First-principles data

When the gas-phase reaction Cd(NMe2)2 → Cd(NMe2) + NMe2 is calculated with ωB97M(2)//PBE0-D3(BJ) (remark: not checked against measurements), the reaction enthalpy for bond cleavage at 298 K is 224.8 kJ mol⁻¹. We ran CCSD(T)//PBE0-D3(BJ) on the gas-phase reaction ZnEt → Zn + Et and found that its reaction enthalpy for bond cleavage at 298 K is 50.7 kJ mol⁻¹. We ran ωB97M-V//PBE0-D3(BJ) on the gas-phase reaction IrI4 → IrI3 + I (remark: not checked against measurements; unsure, as CCSD(T) disagrees; a ground state's spin is unsure) and found that its reaction enthalpy for bond cleavage at 298 K is 136.0 kJ mol⁻¹, its G(products) − G(reactants) at 298 K and 1 bar is 97 kJ mol⁻¹, its G(products) − G(reactants) at 500 K and 1 bar is 69 kJ mol⁻¹ and its G(products) − G(reactants) at 700 K and 1 bar is 40 kJ mol⁻¹. We ran ωB97M-V//PBE0-D3(BJ) on the gas-phase reaction SeHCl → SeH + Cl and found that its reaction enthalpy for bond cleavage at 298 K is 247.2 kJ mol⁻¹, its G(products) − G(reactants) at 298 K and 1 bar is 215 kJ mol⁻¹, its G(products) − G(reactants) at 500 K and 1 bar is 194 kJ mol⁻¹ and its G(products) − G(reactants) at 700 K and 1 bar is 171 kJ mol⁻¹. When the gas-phase reaction GeMe3(OPh) → GeMe3 + OPh is calculated with ωB97M(2)//PBE0-D3(BJ) (remark: not checked against measurements), the reaction enthalpy for bond cleavage at 298 K is 338.8 kJ mol⁻¹. When the gas-phase reaction IrCp(CO)(NCMe) → IrCp(NCMe) + CO (NCMe: acetonitrile) is calculated with r2SCAN-D4//PBE0-D3(BJ) (remark: not checked against measurements), the reaction enthalpy for bond cleavage at 298 K is 285.3 kJ mol⁻¹. We ran ωB97M-V//PBE0-D3(BJ) on the gas-phase reaction P(CF3)Cl2 → PCl2 + CF3 and found that its reaction enthalpy for bond cleavage at 298 K is 274.5 kJ mol⁻¹, its G(products) − G(reactants) at 298 K and 1 bar is 220 kJ mol⁻¹, its G(products) − G(reactants) at 500 K and 1 bar is 182 kJ mol⁻¹ and its G(products) − G(reactants) at 700 K and 1 bar is 146 kJ mol⁻¹. When the gas-phase reaction Hf(tBu)4 → Hf(tBu)3 + tBu is calculated with ωB97M-V//PBE0-D3(BJ) (remark: not checked against measurements; the functionals disagree widely), the reaction enthalpy for bond cleavage at 298 K is 303.8 kJ mol⁻¹, the G(products) − G(reactants) at 298 K and 1 bar is 231 kJ mol⁻¹, the G(products) − G(reactants) at 500 K and 1 bar is 183 kJ mol⁻¹ and the G(products) − G(reactants) at 700 K and 1 bar is 138 kJ mol⁻¹. When the gas-phase reaction PH2(iBu) → PH2 + iBu is calculated with r2SCAN-D4//PBE0-D3(BJ), the reaction enthalpy for bond cleavage at 298 K is 265.4 kJ mol⁻¹. We ran CCSD(T)//PBE0-D3(BJ) on the gas-phase reaction Si(OH)3 → Si(OH)2 + OH (remark: not checked against measurements) and found that its reaction enthalpy for bond cleavage at 298 K is 328.1 kJ mol⁻¹. When the gas-phase reaction AlMe2(iBu) → AlMe2 + iBu is calculated with r2SCAN-D4//PBE0-D3(BJ) (remark: not checked against measurements), the reaction enthalpy for bond cleavage at 298 K is 299.8 kJ mol⁻¹. We ran CCSD(T)//PBE0-D3(BJ) on the gas-phase reaction InH2(NEt2) → InH(NEt2) + H (remark: not checked against measurements) and found that its reaction enthalpy for bond cleavage at 298 K is 301.5 kJ mol⁻¹. We ran CCSD(T)//PBE0-D3(BJ) on the gas-phase reaction V(NtBu)Et3 → V(NtBu)Et2 + Et and found that its reaction enthalpy for bond cleavage at 298 K is 224.0 kJ mol⁻¹. When the gas-phase reaction SiH → Si + H is calculated with ωB97M(2)//PBE0-D3(BJ), the reaction enthalpy for bond cleavage at 298 K is 296.6 kJ mol⁻¹. When the gas-phase reaction Rh(acac)(cod) → Rh(cod) + acac (acac: acetylacetonato, cod: 1,5-cyclooctadiene) is calculated with r2SCAN-D4//PBE0-D3(BJ) (remark: not checked against measurements), the reaction enthalpy for bond cleavage at 298 K is 429.3 kJ mol⁻¹. We ran ωB97M-V//PBE0-D3(BJ) on the gas-phase reaction Fe(thd)3 → Fe(thd)2 + thd (thd: 2,2,6,6-tetramethyl-3,5-heptanedionato) (remark: not checked against measurements; a ground state's spin is unsure) and found that its reaction enthalpy for bond cleavage at 298 K is 243.4 kJ mol⁻¹, its G(products) − G(reactants) at 298 K and 1 bar is 174 kJ mol⁻¹, its G(products) − G(reactants) at 500 K and 1 bar is 124 kJ mol⁻¹ and its G(products) − G(reactants) at 700 K and 1 bar is 75 kJ mol⁻¹. When the gas-phase reaction BI → B + I is calculated with ωB97M(2)//PBE0-D3(BJ) (remark: not checked against measurements), the reaction enthalpy for bond cleavage at 298 K is 329.2 kJ mol⁻¹. We ran CCSD(T)//PBE0-D3(BJ) on the gas-phase reaction Ge(CH2tBu)Cl3 → GeCl3 + CH2tBu and found that its reaction enthalpy for bond cleavage at 298 K is 330.7 kJ mol⁻¹. We ran ωB97M(2)//PBE0-D3(BJ) on the gas-phase reaction Nb(NEt2)5 → Nb(NEt2)4 + NEt2 (remark: not checked against measurements) and found that its reaction enthalpy for bond cleavage at 298 K is 215.8 kJ mol⁻¹. When the gas-phase reaction PdCl → Pd + Cl is calculated with ωB97M-V//PBE0-D3(BJ) (remark: not checked against measurements), the reaction enthalpy for bond cleavage at 298 K is 273.1 kJ mol⁻¹, the G(products) − G(reactants) at 298 K and 1 bar is 249 kJ mol⁻¹, the G(products) − G(reactants) at 500 K and 1 bar is 232 kJ mol⁻¹ and the G(products) − G(reactants) at 700 K and 1 bar is 215 kJ mol⁻¹. When the gas-phase reaction LaCl2(NHtBu) → LaCl2 + NHtBu is calculated with r2SCAN-D4//PBE0-D3(BJ) (remark: not checked against measurements), the reaction enthalpy for bond cleavage at 298 K is 375.0 kJ mol⁻¹. When the gas-phase reaction AlCl3(py) → AlCl3 + pyridine (py: pyridine) is calculated with ωB97M-V//PBE0-D3(BJ) (remark: this method missed its lab check), the reaction enthalpy for bond cleavage at 298 K is 170.2 kJ mol⁻¹, the G(products) − G(reactants) at 298 K and 1 bar is 124 kJ mol⁻¹, the G(products) − G(reactants) at 500 K and 1 bar is 90 kJ mol⁻¹ and the G(products) − G(reactants) at 700 K and 1 bar is 57 kJ mol⁻¹. When the gas-phase reaction Cr(PF3)6 → Cr(PF3)5 + PF3 is calculated with ωB97M-V//PBE0-D3(BJ) (remark: this method missed its lab check), the reaction enthalpy for bond cleavage at 298 K is 188.4 kJ mol⁻¹, the G(products) − G(reactants) at 298 K and 1 bar is 120 kJ mol⁻¹, the G(products) − G(reactants) at 500 K and 1 bar is 73 kJ mol⁻¹ and the G(products) − G(reactants) at 700 K and 1 bar is 26 kJ mol⁻¹. We ran ωB97M(2)//PBE0-D3(BJ) on the gas-phase reaction GaF(OH)2 → Ga(OH)2 + F (remark: not checked against measurements) and found that its reaction enthalpy for bond cleavage at 298 K is 519.4 kJ mol⁻¹. We ran r2SCAN-D4//PBE0-D3(BJ) on the gas-phase reaction MoCp2H2 → MoCp2H + H (remark: not checked against measurements) and found that its reaction enthalpy for bond cleavage at 298 K is 276.2 kJ mol⁻¹. We ran ωB97M-V//PBE0-D3(BJ) on the gas-phase reaction SbCl2Br → SbCl2 + Br and found that its reaction enthalpy for bond cleavage at 298 K is 261.0 kJ mol⁻¹, its G(products) − G(reactants) at 298 K and 1 bar is 223 kJ mol⁻¹, its G(products) − G(reactants) at 500 K and 1 bar is 197 kJ mol⁻¹ and its G(products) − G(reactants) at 700 K and 1 bar is 170 kJ mol⁻¹. When the gas-phase reaction Ta(NEt)(NH2)3 → Ta(NEt)(NH2)2 + NH2 is calculated with PBE0-D3(BJ) (remark: not checked against measurements), the reaction enthalpy for bond cleavage at 298 K is 416.6 kJ mol⁻¹ and the reaction entropy ΔS_r (298 K, 1 bar) is 159 J/(mol K). We ran ωB97M-V//PBE0-D3(BJ) on the gas-phase reaction SiH3(OtBu) → SiH2(OtBu) + H and found that its reaction enthalpy for bond cleavage at 298 K is 388.6 kJ mol⁻¹, its G(products) − G(reactants) at 298 K and 1 bar is 353 kJ mol⁻¹, its G(products) − G(reactants) at 500 K and 1 bar is 328 kJ mol⁻¹ and its G(products) − G(reactants) at 700 K and 1 bar is 302 kJ mol⁻¹. We ran PBE0-D3(BJ) on the gas-phase reaction Hf(OMe)4(NCMe) → Hf(OMe)4 + MeCN (NCMe: acetonitrile) (remark: not checked against measurements) and found that its reaction enthalpy for bond cleavage at 298 K is 25.2 kJ mol⁻¹ and its reaction entropy ΔS_r (298 K, 1 bar) is 123 J/(mol K). We ran PBE0-D3(BJ) on the gas-phase reaction Ir(dmamp)3 → Ir(dmamp)2 + dmamp (dmamp: 1-dimethylamino-2-methyl-2-propoxo) (remark: not checked against measurements; the functionals disagree widely) and found that its reaction enthalpy for bond cleavage at 298 K is 182.6 kJ mol⁻¹ and its reaction entropy ΔS_r (298 K, 1 bar) is 264 J/(mol K). We ran ωB97M-V//PBE0-D3(BJ) on the gas-phase reaction Ta(vinyl)Cl4 → TaCl4 + vinyl (remark: not checked against measurements) and found that its reaction enthalpy for bond cleavage at 298 K is 252.2 kJ mol⁻¹, its G(products) − G(reactants) at 298 K and 1 bar is 201 kJ mol⁻¹, its G(products) − G(reactants) at 500 K and 1 bar is 166 kJ mol⁻¹ and its G(products) − G(reactants) at 700 K and 1 bar is 132 kJ mol⁻¹. When the gas-phase reaction Al(Me-amd)3 → Al(Me-amd)2 + Me-amd (Me-amd: N,N'-dimethylacetamidinato) is calculated with ωB97M(2)//PBE0-D3(BJ) (remark: not checked against measurements), the reaction enthalpy for bond cleavage at 298 K is 464.8 kJ mol⁻¹.